Computed values

Calculations on zinc-blende BP (F-43m) ((111) biaxial strain, ε = -4.5%) with PBE0 yield a calculated E_gap of 2.27 eV. As measured, unstrained BP (F-43m) has a band gap of 2.1 eV.
Calculations on CaAgTeF (P4/nmm) with HSE06@PBE yield a calculated E_gap of 2.30 eV.
With LDA (VWN), we obtain for Zr2TaC3 (P-3m1) a calculated E_gap of 0.00 eV.
Calculations on w-AlN (-2.25% [11-20] uniaxial strain, lateral dimensions fixed) with PBEsol yield a calculated E_gap of 4.33 eV. When unstrained AlN (P63mc) is measured, the band gap is 6.23 eV (300 K).